Simulation summary

At the DFT-PBEsol level, ordered Ba0.25Sr0.75O2 (space group Fmmm) (-3% [001] uniaxial strain, lateral dimensions fixed) shows a calculated E_gap of 2.07 eV.
At the DFT-PBEsol level, intermetallic TiAu4Zn3 (space group I4/mmm) (remark: doubtful) shows a magnetization M of 0.12 Bohr magnetons per atom.
At the DFT-r2SCAN level, Ta4Re (space group I4/m) shows a mean atomic volume of 17.3 Å³ per atom.
At the PET-OMat-S (machine-learned potential) level, the sodium barium cadmium antimonide NaBaCdSb (space group P4/nmm) shows an elastic tensor component C11 of 29.91 GPa, an elastic tensor component C12 of 16.04 GPa, an elastic tensor component C13 of 14.91 GPa, an elastic tensor component C33 of 34.76 GPa and an elastic tensor component C44 of -0.56 GPa.
According to DFT (LDA), intermetallic RhNi7 (space group Fm-3m) has a magnetization M of 0.57 Bohr magnetons per atom.
According to BEEF-vdW, the gold tin antimonide Au4Sn3Sb (space group I4/mmm) has a density of electronic states g(E) within roughly 0.2 eV on either side of the Fermi level of 0.453 states/eV per atom.
At the DFT-r2SCAN level, the yttrium zirconium titanium germanide YZr4TiGe4 (space group P4/m) shows a formation energy of -0.80 eV per atom.
According to EAM (force field), Fe4Pd4Co5 (space group I4/m) has an elastic tensor component C44 of 84.38 GPa, a polycrystalline Poisson's ratio ν (Hill average) of 0.374, a longitudinal wave speed cL in a polycrystal of 4.879 km/s, a S-wave velocity of the polycrystalline material of 2.185 km/s and a θD from elastic constants of 315.6 K.
According to DFT-PBEsol, ScBi3Ti2O9 (space group C2/m) has a mean atomic volume of 12.8 Å³ per atom.
According to DFT-r2SCAN, Mo4AgGeC2 (space group P-6m2) has a formation energy of 0.03 eV per atom.
At the DFT-r2SCAN level, Zn5OTe4 (space group I-4) shows an E_onset (α = 10 μm⁻¹) of 2.203 eV, a R at 589 nm of 29.93 %, a real part of the complex refractive index at 589 nm of 3.379, an extinction coefficient at 589 nm of 0.339, a real part of the complex refractive index at 193 nm of 1.815 and an extinction coefficient at 193 nm of 2.150.
At the r²SCAN+D3(BJ) level, CH4N2O (space group Pnma) (at p = 2 GPa) (remark: doubtful: two programs disagree under rVV10) shows a calculated E_gap of 5.63 eV.